DFT results

| formula | space group | case | method | remark | result |
|---|---|---|---|---|---|
| AgCu4Al3 | Pmma | neutral B interstitial, 32-atom cell | DFT (PBEsol) | - | mean density of states in a window of roughly ±0.4 eV centred on E_F 0.227 states/eV per atom |
| tetragonal TiTa5Ni2 | P-4m2, #115 | - | HSE06 hybrid DFT | - | mean density of states in a window of roughly ±0.4 eV centred on E_F 0.486 states/eV per atom; Voigt–Reuss–Hill shear modulus 103.8 GPa; VRH Young's modulus 266.6 GPa; elastic modulus C11 419.4 GPa; elastic modulus C12 102.6 GPa; elastic modulus C13 102.8 GPa |
| trigonal MoCrC2 | P-3m1, #164 | vanadium substituting for chromium (site 1 of 2), 1 in 8 | HSE06 hybrid DFT | - | mean density of states in a window of roughly ±0.4 eV centred on E_F 0.351 states/eV per atom |
| trigonal Nb6FeSn2 | P31m, #157 | cadmium substituting for tin, 1 in 6 | BLYP | - | mean density of states in a window of roughly ±0.4 eV centred on E_F 0.888 states/eV per atom |
| hexagonal Cu3In | P6_3/mmc, #194 | tin substituting for indium, 1 in 6 | SG4 | - | mean density of states in a window of roughly ±0.4 eV centred on E_F 0.313 states/eV per atom |
| trigonal SnSiGe2 | P3m1, #156 | neutral germanium-on-silicon antisite (next to 1 Ge and 3 Si), 32-atom cell | HSE06 hybrid DFT | doubtful | mean density of states in a window of roughly ±0.4 eV centred on E_F 0.136 states/eV per atom |
| BaAuAl2Ge | I4mm | Si substituting for Ge, 1 in 5 | HSE06 hybrid DFT | - | mean density of states in a window of roughly ±0.4 eV centred on E_F 0.261 states/eV per atom |
| orthorhombic Y3Mn2Ge7 | Cmmm, #65 | - | HISS | - | mean density of states in a window of roughly ±0.4 eV centred on E_F 0.361 states/eV per atom |